Q: What does MACE-MPA-0 (machine-learned potential) give for ErV<sub>2</sub> in P6/mmm (remark: doubtful: it relaxed to a cell whose proportions differ from the given one's by over 8%)?
A: The formation energy is 0.44 eV/atom.

Task: estimate the SevenNet-0+D3(BJ) (machine-learned potential) result for C<sub>5</sub>H<sub>9</sub>I<sub>4</sub>Hg<sub>2</sub>NO<sub>2</sub> in P1.
Answer: formation energy -0.48 eV/atom

Q: What does GGA-PBEsol give for Al<sub>8</sub>P<sub>2</sub>As<sub>4</sub>BiSb in I-42m?
A: The formation energy is -0.32 eV/atom.

Task: estimate the HSE result for Hg5SnSe4Te2 in Pmm2 (remark: doubtful: it includes the strain energy of another functional's geometry).
Answer: formation energy 0.02 eV/atom

Task: estimate the GGA-PBEsol result for Mg2Pb2SbPAs2 in P1.
Answer: formation energy -0.05 eV/atom

Task: estimate the GGA-PBEsol result for Pt<sub>2</sub>AgCuAl<sub>6</sub> in P3m1.
Answer: formation energy -0.53 eV/atom

Task: estimate the GGA-PBEsol result for Ag2Au in P-3m1.
Answer: formation energy -0.03 eV/atom

Task: estimate the r²SCAN result for LiAgIn<sub>2</sub>Se<sub>4</sub> in I-4.
Answer: formation energy -0.79 eV/atom

Q: What does SevenNet-l3i5 (machine-learned potential) give for Li5AgO4 in C2/m?
A: The formation energy is -1.46 eV/atom.

Task: estimate the rVV10 result for SnSTe in P2/m.
Answer: formation energy -0.25 eV/atom

Q: What does PET-OMat-S (machine-learned potential) give for Ti2PtAl3 in P63/mmc?
A: The formation energy is -0.70 eV/atom.

Task: estimate the r2SCAN+D3(BJ)-ATM result for C<sub>5</sub>H<sub>4</sub>F<sub>2</sub>OS<sub>2</sub> in C2/c.
Answer: formation energy -0.47 eV/atom